DFT results

1. 4-layer stack of InSe in AbbA CaaC AccA CbbC stacking, sites labeled bottom to top, uppercase for anions and lowercase for cations: rev-vdW-DF2 with spin-orbit coupling (remark: not checked against measurements) contribution of layer 1 from the bottom to the conduction band minimum 24 %, contribution of layer 2 from the bottom to the conduction band minimum 26 %, contribution of layer 3 from the bottom to the conduction band minimum 26 %, contribution of layer 4 from the bottom to the conduction band minimum 24 %
2. 4-layer stack of BN in Ab Bc Cb Bc stacking, sites labeled bottom to top, uppercase for anions and lowercase for cations: rev-vdW-DF2 with spin-orbit coupling (remark: not checked against measurements) contribution of layer 1 from the bottom to the conduction band minimum 8 %, contribution of layer 2 from the bottom to the conduction band minimum 33 %, contribution of layer 3 from the bottom to the conduction band minimum 45 %, contribution of layer 4 from the bottom to the conduction band minimum 14 %
3. a 4-layer stack of WS2 in AbA BaB AcA CaC stacking, sites lettered from the bottom, anions in capitals: HSE06 on r2SCAN+rVV10 geometries (remark: not checked against measurements) contribution of layer 1 from the bottom to the conduction band minimum 0.00 %, contribution of layer 2 from the bottom to the conduction band minimum 100 %, contribution of layer 3 from the bottom to the conduction band minimum 0.00 %, contribution of layer 4 from the bottom to the conduction band minimum 0.00 %
4. 4-layer MoS2 with AbA BcB CbC AcA stacking, sites labeled bottom to top, uppercase for anions and lowercase for cations: rev-vdW-DF2 with spin-orbit coupling (remark: not checked against measurements) contribution of layer 1 from the bottom to the conduction band minimum 18 %, contribution of layer 2 from the bottom to the conduction band minimum 32 %, contribution of layer 3 from the bottom to the conduction band minimum 32 %, contribution of layer 4 from the bottom to the conduction band minimum 18 %